[r²SCAN] Au1 I1 Te1(001) surface [P21/c, No. 14], 14.3 Å film: ionization potential (IP) = 6.15 eV
[r²SCAN] ordered Hf0.5Zr0.5O2(001) surface [P-421m, No. 113], 19.3 Å film: ionization potential (IP) = 5.80 eV
[HSE06@PBE] Ge1 N2 O1 Si1(001) surface [P21, No. 4], 9.6 Å film: ionization potential (IP) = 7.44 eV
[PBE0@PBE] S1 Sb2 Te2 [R3m, No. 160], two-dimensional (2D) nanosheet, 2 layers (remark: doubtful): ionization potential (IP) = 4.60 eV
[GGA-PBEsol] ordered Hf0.5Ti0.5O2(001) surface [P2/c, No. 13], 7.7 Å film: ionization potential (IP) = 6.14 eV
[HSEsol] As2Se3, sheet: ionization potential (IP) = 5.70 eV
[GGA-PBEsol] B1 N1, Si-on-B substitution (Si_B) in a sheet, under +1.6% of biaxial strain in its plane, 1 in 16 (remark: doubtful): ionization potential (IP) = 4.42 eV
[r²SCAN] Ge1 S1, two-dimensional (2D) nanosheet: ionization potential (IP) = 5.18 eV
[HSE06@PBE] ordered Mg0.5Cd0.5S(11-20) surface [P3m1, No. 156], 6.1 Å film: ionization potential (IP) = 6.88 eV
[GGA-PBE] GeAsSe, neutral Ge vacancy (site 1 of 2) in a sheet, 24-atom cell: ionization potential (IP) = 4.96 eV
[GGA-PBEsol] Al2S3 [R-3c], (10-10) surface, 7.0 Å film: ionization potential (IP) = 6.25 eV
[HSE06@PBE] wurtzite GaAs(11-20) surface, 8.0 Å film: ionization potential (IP) = 5.53 eV; vs measured: GaAs (F-43m): ionisation energy = 5.4 eV
[PW91] InTe [C2/m], (010) surface, 8.8 Å film: ionization potential (IP) = 4.58 eV
[GGA-PBEsol] In6 S5 Te1, two-dimensional (2D) nanosheet (remark: doubtful): ionization potential (IP) = 5.82 eV
[RPBE] matlockite PbFCl(100) surface, 4.1 Å film: ionization potential (IP) = 7.02 eV
[GGA-PBEsol] I1 In1(100) surface [Cmcm, No. 63], 7.1 Å film: ionization potential (IP) = 5.00 eV
[HSE06@PBE] rutile SnO2 [P42/mnm], (100) surface, 11.9 Å film: ionization potential (IP) = 9.30 eV; vs measured: SnO2 (P42/mnm): ionisation energy = 7.9 eV
[WC] chalcopyrite CuGaSe2(110) surface, 5.9 Å film: ionization potential (IP) = 5.35 eV
[r²SCAN] Cl1 H4 Rb5(001) surface [I4/mmm, No. 139], 9.3 Å film: ionization potential (IP) = 3.69 eV
[HSE03] ordered Sn0.5Si0.5O2(100) surface [P-421m, No. 113], 8.9 Å film: ionization potential (IP) = 8.78 eV
[GGA-PBEsol] Al1 As2 B3 P2(010) surface [Cm, No. 8], 8.5 Å film: ionization potential (IP) = 5.17 eV
[WC] Ge3 S1 Se1 Te1(11-20) surface [P3m1, No. 156], 4.0 Å film: ionization potential (IP) = 4.77 eV
[TPSS] In1 Sb1(110) surface, 4.7 Å film: ionization potential (IP) = 4.80 eV; vs measured: ionisation energy = 4.84 eV (single crystal, (110) face, 1x1 surface)
[HSEsol] B1 P1 [P63/mmc, No. 194], two-dimensional (2D) nanosheet, 5 layers: ionization potential (IP) = 5.49 eV